According to r2SCAN+rVV10, the reaction [S]* + Ru(EtCp)2 → EtCp* + [S]Ru(EtCp)* (Ru(EtCp)2 = bis(ethylcyclopentadienyl)ruthenium) at a full inhibitor layer of butanethiol (bound by BuSH → C4H9* + S* + ½ H2; 2.7 per nm²) on bare W(110) surface (surface cell area 1.48 nm²) (remark: an unconfirmed saddle) has a length of the reacting Ru–S bond in the transition-state structure of 2.30 Å, a rTS(Ru–C), shortest of 5 reacting contacts of 3.21 Å, a longest of the 5 reacting Ru–C distances at the transition state of 5.00 Å and a length of the reacting C–W bond in the transition-state structure of 3.73 Å.
According to r2SCAN+rVV10, the reaction [C2H5S]* + Ru(tmm)(CO)3 → [C2H5S]Ru(tmm)(CO)2* + CO (Ru(tmm)(CO)3 = tricarbonyl(trimethylenemethane)ruthenium) at a full inhibitor layer of ethanethiol (bound by EtSH → C2H5S* + ½ H2; 5.0 per nm²) on clean TiN(100) surface (surface cell area 1.78 nm²) (remark: an unconfirmed saddle; other bonds change too) has a length of the reacting Ru–S bond in the transition-state structure of 3.07 Å and a length of the reacting Ru–C bond in the transition-state structure of 2.52 Å.
According to r2SCAN+rVV10, the reaction [C4H9S]* + Ru(tmm)(CO)3 → [C4H9S]Ru(tmm)(CO)2* + CO (Ru(tmm)(CO)3 = tricarbonyl(trimethylenemethane)ruthenium) at a full inhibitor layer of butanethiol (bound by BuSH + OH* → C4H9S* + H2O; 3.0 per nm²), less one molecule per cell, on hydroxylated m-ZrO₂(-111) surface (4.5 bridging OH/nm²) (surface cell area 1.33 nm²) (remark: an unconfirmed saddle) has a length of the reacting Ru–S bond in the transition-state structure of 3.13 Å and a length of the reacting Ru–C bond in the transition-state structure of 2.51 Å.